compound & symmetry & functional & centre of the most intense infrared absorption band [cm^-1] & intensity of the strongest IR band [km/mol] & total IR intensity [km/mol] & highest polar longitudinal optical phonon frequency [cm^-1] \\
\hline
rhombohedral Sr3MoO6 & No. 148 & r2SCAN & 360 & 3423 & 10360 & 683 \\